Computed values

formula, space group, system, measured, functional, remark, result
FrMn(O2)Cl3, Pcca, -, -, r2SCAN+U+rVV10, -, net magnetization 0.00 μB/atom
BaMn2Al9, P6/mmm, -, -, r2SCAN with spin–orbit coupling, -, magnetic anisotropy constant K 0.020 MJ/m³; magnetic anisotropy ΔE 0.014 meV per magnetic atom
K3Li2TlF9, P-3m1, -, -, HSE06, -, largest sphere-integrated F moment magnitude 0.34 μB
Fm-3m PbSe(100) on P-3m1 CaMg2N2(0001), -, -, -, r2SCAN+rVV10 with HSE06 band edges, this method missed its lab check, conduction-band edge of PbSe above that of CaMg2N2 -2.93 eV
AlNbO4, Pbcn, -, -, r²SCAN, -, hole effective mass including the polaron correction 5.0 m0
Mg2Ir3Sn, R-3m, -, -, r²SCAN, -, principal component of the electric field gradient at the iridium site -29.4 ×10²¹ V/m²; electric field gradient asymmetry η at the iridium nucleus 0.06
Fr3ZnF6, Fm-3m, -, -, r²SCAN, -, principal component of the electric field gradient at the zinc site 0.00 ×10²¹ V/m²
tetragonal BTO, -, at the r2SCAN geometry, band gap = 3.2 eV (tetragonal), "G0W0 and the Bethe-Salpeter equation, for the lowest exciton, which may be dark or indirect", "estimated for the indirect exciton, with the direct one at 3.52 eV", calculated opt. band gap 3.02 eV
Ni8RhIr2, C2/m, -, -, r²SCAN, -, principal component of the electric field gradient at the iridium site -0.92 ×10²¹ V/m²; electric field gradient asymmetry η at the iridium nucleus 0.72; Ir quadrupolar coupling magnitude 18.1 MHz; maximum iridium nuclear quadrupole resonance (NQR) frequency 9.81 MHz
Ti3AtCl7, P1, -, -, r2SCAN+U+rVV10, -, first-neighbor distance r(Ti–Cl) 2.40 angstrom; first-neighbor distance r(Ti–At) 2.90 angstrom
YRh2Ir3, P6/mmm, -, -, r²SCAN, -, Ir quadrupolar coupling magnitude 198 MHz; maximum iridium nuclear quadrupole resonance (NQR) frequency 103 MHz
Co2AsP, P2_1/m, -, -, r2SCAN with spin–orbit coupling, -, magnetic anisotropy constant K 0.0033 MJ/m³; magnetic anisotropy ΔE 0.0005 meV per magnetic atom
Mg2In6Sn, P-1, -, -, r²SCAN, -, hull distance 53 meV atom⁻¹
vanadium(III) oxyfluoride, P2_1/c, -, -, r2SCAN with spin–orbit coupling, -, orbital contribution to the V magnetic moment with spins oriented along [−0.07 0 1] -0.028 μB
MgVIr2, P4/mmm, -, -, r2SCAN with spin–orbit coupling, -, magnetic anisotropy constant K 1.04 MJ/m³; magnetic anisotropy ΔE 0.37 meV per magnetic atom
lithium tartrate, C222_1, for T = 300 K, -, r2SCAN+rVV10, -, κL along a 4.7 W/(m·K); lattice thermal conductivity κl in the b direction 3.7 W/(m·K); LTC along the c-axis 2.1 W/(m·K)
CdAl4P4Se, R3m, -, -, HSE06 with spin–orbit coupling, -, intrinsic carrier concentration at 900 K 1.2e+14 cm⁻³
TiFeNiIr, Pmmm, -, -, r2SCAN with spin–orbit coupling, -, Ni orbital moment for magnetization along the b axis 0.016 μB; Ir orbital moment for magnetization along the b axis 0.036 μB
RbCdAuS2, Pcca, 197Au Mössbauer spectrum, -, r2SCAN+rVV10, -, Mössbauer quadrupole splitting of gold -5.96 mm/s; principal component of the electric field gradient at the gold site -55.5 ×10²¹ V/m²; electric field gradient asymmetry η at the gold nucleus 0.28
Ag4TiSe4, I-42m, negative charge carriers (e⁻), -, HSE06 with spin–orbit coupling, -, thermopower at 600 K for a doping level of 1e+18 cm⁻³ -686 uV/K; thermopower at 600 K for a doping level of 1e+19 cm⁻³ -488 uV/K; thermopower at 600 K for a doping level of 1e+20 cm⁻³ -291 uV/K; thermopower at 600 K for a doping level of 1e+21 cm⁻³ -108 uV/K
Ba2OSe, Pmn21, "N on Se's site, in the growth that favours it most", -, r2SCAN+rVV10 with HSE06 band edges, -, formation energy in the 0 charge state with the Fermi level at the valence band maximum 1.24 eV
Mn2Fe4GeSi, R-3m, -, -, r2SCAN with spin–orbit coupling, -, magnetic anisotropy constant K 0.34 MJ/m³; magnetic anisotropy ΔE 0.033 meV per magnetic atom
CrMnRuGe, I-4m2, -, -, r²SCAN, -, volume per atom 13.7 Å3/atom
KV2(P2O7)2, P-1, -, -, HSE06, -, calculated bandgap energy 0.39 eV
Sc3IrGa2, P4/mmm, 193Ir Mössbauer spectrum, -, r²SCAN, -, Mössbauer quadrupole splitting of iridium -0.78 mm/s; principal component of the electric field gradient at the iridium site -5.08 ×10²¹ V/m²; electric field gradient asymmetry η at the iridium nucleus 0.00
Cs4U3S10, Cmcm, -, -, r2SCAN+rVV10, -, first-neighbor distance r(U–S) 2.44 angstrom; first-neighbor distance r(Cs–S) 3.54 angstrom
FePd14Zn, Amm2, -, -, r2SCAN with spin–orbit coupling, -, magnetic anisotropy constant K 0.016 MJ/m³; magnetic anisotropy ΔE 0.023 meV per magnetic atom
TaAs(001) [I4_1md]/RuGe(100) [P2_13], -, -, -, r2SCAN+rVV10, this method failed a lab check: work of separation, interfacial work of separation 2.57 J/m²
CaAgAu2, Pmmn, 197Au Mössbauer spectrum, -, r²SCAN, -, Mössbauer quadrupole splitting of gold 0.47 mm/s; principal component of the electric field gradient at the gold site 4.27 ×10²¹ V/m²; electric field gradient asymmetry η at the gold nucleus 0.54
WCrB2, Amm2, -, -, r2SCAN with spin–orbit coupling, -, local orbital moment on Cr for spin quantisation along the a axis 0.034 μB; μ_orb of Cr (spins ∥ c) 0.010 μB
"Si-Al-La-Mg-O-N glass (cation ratio Si:Al:La:Mg = 66:16:9:9, N/(N+O) = 0.26)", -, -, -, r2SCAN+U with HSE06's shift, a learned potential made the glass, calculated E_Tauc 5.356 eV; refractive index at 633 nm 1.727
Mn2Ga2S5, P-3m1, -, -, r²SCAN, -, AFM ordering temperature (TN) 51 K; molecular-field ordering temperature 138 K; asymptotic Curie temperature -291 K; magnon energy bandwidth 17 meV; max. magnon speed 7.5 km s⁻¹; slowest spin-wave velocity vsw 0.17 km s⁻¹